Calculated properties

* CoCl2 adsorbed on Al/Co-terminated CoAl(110) precovered with 6.6 H per nm², 0.91 nm² cell: rev-vdW-DF2 shortest bond from adsorbate Co to surface Co 2.26 Å, minimum adsorbate–surface Co–Al distance 2.43 Å, minimum adsorbate–surface Cl–Co distance 2.30 Å, minimum adsorbate–surface Cl–Al distance 2.54 Å, d_max(Co-Cl) within the adsorbate 2.21 Å